Simulation summary

gaseous P(SiMe3)Cl2⁻, doublet, anion of: dichloro(trimethylsilyl)phosphine by ωB97X-D3(BJ) → Hirshfeld charge on P -0.08 e, Hirshfeld charge on the SiMe3 ligand -0.21 e, Hirshfeld partial charge on each chlorine atom -0.36 e, Hirshfeld spin density on P 0.70, Hirshfeld spin population on the trimethylsilyl ligand 0.08, Hirshfeld spin density on each chlorine atom 0.11